Simulation summary

a-InGaZnO (In:Ga:Zn = 5:1:3), O atom (bonded to 3 In and 1 Zn; 3.56 Å from the defect) at an O vacancy (charge 0; the missing O was bonded to 2 In and 1 Zn; nearest metals In at 1.4 Å, In at 2.1 Å, Zn at 2.2 Å, In at 3.2 Å and Zn at 3.3 Å) by LAK on r2SCAN geometries (remark: such values missed their lab check; a learned potential made the glass) -> NQCC C_Q for ¹⁷O -1.12 MHz
amorphous In-Zn mixed oxide with a molar In-to-Zn ratio of 5:1, O atom (bonded to 2 In and 2 Zn; 3.10 Å from the defect) at interstitial H (charge -1; as a hydroxyl; nearest metals Zn at 2.1 Å, In at 2.5 Å, In at 2.5 Å, In at 2.6 Å and In at 3.2 Å) by LAK on r2SCAN geometries (remark: such values missed their lab check; a learned potential made the glass; it may ionize in a larger cell; metals trap two of the electrons, and in HSE06 such forms are almost never as stable as charge +1) -> NQCC C_Q for ¹⁷O -2.13 MHz
the reaction MoHO2I* + H* → MoO2I* + H2* on Mo(110) by r2SCAN+rVV10//rev-vdW-DF2 (remark: this method puts whole depositions too far uphill; a bond is so stretched that an adsorbate may be little more than its pieces) -> surface reaction energy ΔE, each adsorbate in its own cell 0.89 eV
Ir adatom on free-standing 1H-TaS<sub>2</sub> monolayer with a Ta monovacancy, at the lowest-energy site by rev-vdW-DF2 -> out-of-plane distance from the center plane of the sheet 0.00 angstrom, net atomic charge of Ir from Bader analysis 0.28 e, Hirshfeld moment on Ir 0.00 Bohr magnetons, total magnetisation 0 Bohr magnetons, minimum Ir–S distance 2.42 angstrom, minimum Ir–Ta distance 3.31 angstrom
bare WC(0001), ending in W, reaction aniline → C6H6N* + H* (by C-H scission), 0.88 nm² of surface per supercell by RPBE//r2SCAN+rVV10 (remark: r2SCAN+rVV10 missed its lab check on barriers) -> activation energy E<sub>a</sub> referenced to the adsorbed state 1.29 eV, apparent activation energy relative to the separated reactants 0.15 eV
structural model 3 of SiO<sub>2</sub> on (001)-oriented Si, O atom (bonded to 2 Si at 1.62 to 1.64 Å with an angle of 131°; 3.9 Å from the defect's centre; 1.7 Å into the Si from the interface) at a regular Si-Si bond with added H (charge 0; spin moment 1 μB; 0.5 Å into the Si from the interface) in a stack by PBEsol ΔSCF on HSE06 geometries (remark: atoms' shifts narrowly missed their lab check; one small model of the interface; the passivant doesn't stay bonded at the defect; the named bond stays whole, and another breaks; includes this model's interface dipole) -> initial-state (IS) core-level shift ΔE<sub>IS</sub> of O 1s, with the mean binding energy inside the defect-free amorphous SiO<sub>2</sub> taken as zero -0.20 eV, O 1s CLS, screening part (ref. mean line inside defect-free a-SiO<sub>2</sub>) -1.34 eV
substitutional Si on Sc sites at the Al<sub>3</sub>Sc(111)/TiN(111) interface (Ti-terminated TiN), 1 solute per 0.87 nm², 1:4 surface unit cell match, twist angle 0°, TiN strain -3.4% and -3.4% by r2SCAN (remark: not checked against measurements; an idealized interface, with no sites tried inside the TiN) -> lowest segregation energy, referenced to a substitutional site in bulk Al<sub>3</sub>Sc (negative values favour segregation) -1.90 eV
gas-phase dissociative electron attachment e⁻ + GeMe3F → GeMe2F + CH3⁻ by ωB97M-V//ωB97X-D3(BJ) (remark: not checked against measurements) -> thermochemical threshold at 0 K 3.41 eV
a-InGaZnO (In:Ga:Zn = 1:4:1), O atom (neighbours Ga at 1.92 Å (which has 4 O), In at 2.15 Å (5 O), Ga at 2.18 Å (5 O), In at 2.19 Å (5 O); 2.5 Å from the defect) at an O vacancy (charge +2; the missing O was bonded to 1 In and 2 Ga; nearest metals In at 2.2 Å, Ga at 2.7 Å, Ga at 2.8 Å, In at 3.3 Å and Ga at 3.5 Å) by LAK on r2SCAN geometries (remark: such values missed their lab check; a learned potential made the glass; the sign means little, as η is near 1) -> NQCC C_Q for ¹⁷O -3.38 MHz, electric field gradient asymmetry parameter 0.91
non-crystalline InGaZnO<sub>4</sub> formed by cooling at 270 kelvin per picosecond, O atom (bonded to 2 In, 1 Ga and 1 Zn; 3.52 Å from the defect) at interstitial H (charge -1; as H on metal; nearest metals In at 1.8 Å, Zn at 2.1 Å, In at 2.8 Å, Ga at 3.1 Å and Zn at 3.3 Å) by r2SCAN (remark: such values missed their lab check; a learned potential made the glass; usually not the lowest form at this charge; includes a lasting rearrangement of the glass) -> NQCC C_Q for ¹⁷O 2.58 MHz, electric field gradient asymmetry parameter 0.57
5-fold site on the ScF<sub>3</sub>(100) surface, reaction Sc(NMe2)* + F* + Ga(NMe2)3(g) → Sc(NMe2)2* + GaF(NMe2)2(g) at a top Sc atom (originally bonded to 5 F), periodic surface cell, 1.62 nm² in area by HSE06-D3(BJ)//r2SCAN+rVV10 (remark: not checked against measurements; a state may be metastable) -> ligand-uptake reaction energy 0.87 eV
bimolecular gas-phase exchange SiH<sub>2</sub>I<sub>2</sub> + SiH<sub>3</sub>N(CH<sub>3</sub>)<sub>2</sub> → SiHI<sub>2</sub>N(CH<sub>3</sub>)<sub>2</sub> + SiH<sub>4</sub> by ωB97X-D3(BJ) -> length of the first reactant's silicon–hydrogen bond undergoing reaction 1.48 angstrom, Si–H Mayer bond order in the first reactant (reacting bond) 0.94, Si partial charge in the first reactant (Hirshfeld scheme) 0.24 e, R_Si–N (reacting bond in reactant 2) 1.72 angstrom, Mayer bond order (MBO) of the reactive Si–N bond in the second reactant 1.11, Hirshfeld charge on Si in the second reactant 0.34 e